1. Ga (R-3m), no spin: r²SCAN energy of formation 0.08 eV per atom
2. Cs5InTe4 (P-42m): r²SCAN+rVV10 energy of formation -0.86 eV per atom
3. V5O6 (Fddd): r²SCAN energy of formation -2.44 eV per atom
4. In₂N (P4/nmm): r²SCAN energy of formation 0.28 eV per atom
5. ScCoIn2 (Fm-3m): r²SCAN energy of formation -0.12 eV per atom
6. OPb₃Zr₅ (P6₃/mcm): r²SCAN energy of formation -0.91 eV per atom
7. AuCoCuSe₃ (P2/m): r²SCAN+rVV10 energy of formation -0.08 eV per atom
8. AlAsO₆Zn₂ (Pmn2₁): r²SCAN+rVV10 energy of formation -2.02 eV per atom
9. AlInN₂ (Pna2₁), no spin: r²SCAN+rVV10 energy of formation -0.90 eV per atom
10. Ag3Ni2O6 (P63/mcm): r²SCAN energy of formation -0.49 eV per atom
11. TiW2O7 (P21): r²SCAN+U+rVV10 energy of formation -2.46 eV per atom
12. NiCO3 (P6322): HSE energy of formation -1.44 eV per atom [observed: NiCO3 (R-3c): formation enthalpy = -1.376 eV/atom (298 K)]
13. IrO₆Ti₂ (P2₁/c): r²SCAN+U energy of formation -2.51 eV per atom
14. BiF₆KTl (Pmmm): HSEsol energy of formation -2.36 eV per atom
15. Co₁₀Fe₇Ge₂Sn (I4/mmm): r²SCAN energy of formation -0.17 eV per atom
16. CuO₅Ru (P2₁/c): r²SCAN+rVV10 energy of formation -0.65 eV per atom